MgYAgAu in I4/mmm | OFR2 | DOS near E<sub>F</sub> (about ±0.4 eV) 0.531 states/eV per atom | enthalpy of mixing ΔH<sub>mix</sub> from the P4/mmm end members MgYAu<sub>2</sub> and MgYAg<sub>2</sub> -9.300 meV atom⁻¹